| Formula | Space group | Functional | Bulk modulus B_0 [GPa] |
|---|---|---|---|
| HfBeAs2 | P3m1 | r2SCAN+rVV10 | 87 |
| B4MoRe | P-6m2, #187 | r²SCAN | 324 |
| Pd4SnAs | Pnma | r²SCAN | 145 |
| In2S4Te | I4/m, #87 | r2SCAN+rVV10 | 27 |
| Ca3S2SeTe2Y2 | R3m, #160 | r²SCAN | 60 |
| Ag2CuIn3Mg8 | P4/mmm, #123 | r²SCAN | 53 |
| In4S5 | C2/m, #12 | r2SCAN+rVV10 | 57 |
| InS | R-3m | r²SCAN | 52 |